First-principles data

PET-OMAD-S+D3(BJ) (machine-learned potential) predicts that TiSn4S5Se5 (Cm) (remark: doubtful: it relaxed to a cell whose proportions differ from the given one's by over 8%; without LO-TO splitting) has a highest optical phonon frequency at Γ of 339 cm^-1.

r2SCAN predicts that a neutral carbon-site vacancy (next to 3 Hf and 3 Ta) in Ta2Hf5C7 (P-1, triclinic) (28-atom supercell) has a mean outward NN displacement Δr around the defect of 0.084 Å and a maximum displacement of a host atom from its unrelaxed position of 0.104 Å.

PET-OMat-S+D3(BJ) (machine-learned potential) predicts that selenium incorporated on the arsenic sublattice in Ca3AsClBr2 (P4/mmm, tetragonal) (1 of 4 replaced) has a substitution energy of -0.85 eV.

TM gives a thin (100)-oriented layer of In2AuPd2 (~11 Å thick, indexed on the ordered crystal's axes) a work function Φ of 4.24 eV.

AM05 predicts that the (100) surface of PtPb2 (I4/mcm) (10.5 Å film) has a DOS within ~0.2 eV of EF of 0.656 states/eV per atom.

HSE12 gives a ZnEuSbF(1 0 0) slab (P4/nmm, tetragonal) (8.5 Å slab) (remark: doubtful: this k-mesh is coarse for a metal) an electron affinity χ of 2.33 eV.

DD-RSH-CAM predicts that arsenic incorporated on the magnesium sublattice in MgSiO3 post-perovskite (Cmcm, orthorhombic) (1 of 6 replaced) has a calculated HOMO-LUMO gap of 3.876 eV, a total spin magnetic moment of the cell of 1 μ_B and a maximum spin magnetic moment on a single atom of 0.269 μ_B.

r2SCAN gives a NaIBr3(1 0 0) slab (P-1, triclinic) (11.1 Å slab) a calculated VBM–CBM gap of 1.68 eV.

MACE-MPA-0 (machine-learned potential) gives In4ZnCa (Cmcm, orthorhombic) a compression modulus of 36 GPa.

HSE06 predicts that the (110) surface of NbRu5Si4 (P4/mmm) (6.2 Å film) has a work function Φ of 4.73 eV.

r2SCAN predicts that Zn3CuCdMgO6 (P3, trigonal) has an atomic volume of 12.4 Å³ per atom.

LDA gives the neutral fluorine interstitial in GaIn4N5 (R3m, rhombohedral) (30-atom supercell) a total spin magnetic moment of the cell of 1.009 μ_B and a maximum spin magnetic moment on a single atom of 0.861 μ_B.

r2SCAN gives arsenic incorporated on the germanium sublattice in Ga2Co3Ge (Cmmm, orthorhombic) (1 of 4 replaced) a DOS within ~0.4 eV of EF of 0.357 states/eV per atom, a DOS spin polarization near EF of 18.29 %, a total spin magnetic moment of the cell of 8.232 μ_B and a maximum spin magnetic moment on a single atom of 0.776 μ_B.

HSE06 gives an Al2In3P4As(1 0 0) slab (C2, monoclinic) (13.6 Å slab) an electron affinity χ of 3.80 eV.

PBEsol predicts that an A-type Y2O3(10-11) slab (P-3m1, trigonal) (5.5 Å slab) has a surface energy of 1.63 J m⁻². Experimentally, Y2O3 (cubic, Ia-3) has a mean surface energy of 1.66 J/m² (surface enthalpy).

HSE06 gives the neutral nitrogen interstitial in AuRh2Mg8 (P-1, triclinic) (33-atom supercell) a DOS within ~0.4 eV of EF of 0.273 states/eV per atom.

HSE06 predicts that a SnTi5(1 0 0) slab (Cmmm, orthorhombic) (8.0 Å slab) has a calculated VBM–CBM gap of 0.00 eV.

OFR2 predicts that UNaKCsCl6 (F-43m, cubic) has a magnetic moment per atom of 0.30 μB per atom.

PBEsol predicts that bismuth incorporated on the lead sublattice in PbCsBr3 (R-3c, rhombohedral) (1 of 6 replaced) has a substitution energy of 1.69 eV.

PBEsol predicts that RbSb2 (C2/m, monoclinic) has a shortest nearest-neighbor distance of 2.835 Å.

optB88-vdW gives a La3N2S(11-20) slab (P-3m1, trigonal) (7.6 Å slab) (remark: doubtful: it includes the strain energy of another functional's geometry) a surface energy of 1.29 J m⁻².

r2SCAN+D3(BJ)-ATM predicts that Te substituting for Se (site 5 of 5) in TiPt3S3Se5 (Cm) (1 in 10) has a substitution energy of 0.26 eV.

HSE06 predicts that Cd2MgSSe2 (Imm2, orthorhombic) has a calculated VBM–CBM gap of 2.19 eV.

BEEF-vdW gives titanium incorporated on the aluminum sublattice (site 3 of 7) in Al7GaSb8 (P3m1, trigonal) (1 of 21 replaced) (remark: doubtful: it includes the strain energy of another functional's geometry) a substitution energy of 1.03 eV.

HSEsol predicts that Sn2Cu4Sc3 (P31m, trigonal) has a DOS within ~0.4 eV of EF of 0.443 states/eV per atom.

r2SCAN+rVV10 predicts that chlorine incorporated on the tellurium sublattice in kotulskite (PdTe) (1 of 16 replaced) has a DOS within ~0.4 eV of EF of 0.515 states/eV per atom.

PBEsol gives Cr substituting for Fe in Fe4Pd5 (I4/mmm) (1 in 12) a DOS within ~0.4 eV of EF of 1.033 states/eV per atom, a DOS spin polarization near EF of -33.34 %, a total spin magnetic moment of the cell of 38.95 μ_B and a maximum spin magnetic moment on a single atom of 3.024 μ_B.

mBEEF gives a neutral N interstitial in Mg4ZrNb3N8 (R-3m) (32-atom cell, from the pure elements) (remark: doubtful: it includes the strain energy of another functional's geometry) a formation energy of 3.21 eV.

vdW-DF3-opt1 predicts that the neutral indium self-interstitial in Sn4InAg15 (P4/mmm, tetragonal) (40-atom simulation cell, with respect to the elemental phases) (remark: doubtful: it includes the strain energy of another functional's geometry) has a formation energy of 1.58 eV.

HSE12s predicts that a thin (10-10)-oriented layer of Rb2O (about 14 Å thick, with cesium in place of the outermost rubidium) has an electron affinity χ of 1.26 eV.

LDA gives a Ni2Zr2Sc(1 0 0) slab (P4/mbm, tetragonal) (3.6 Å slab) a DOS within ~0.2 eV of EF of 1.458 states/eV per atom.

LMBJ predicts that tin incorporated on the phosphorus sublattice (next to 2 Al and 2 B) in Al3BP3As (Pmm2, orthorhombic) (1 of 12 replaced) has a total spin magnetic moment of the cell of 1 μ_B and a maximum spin magnetic moment on a single atom of 0.279 μ_B.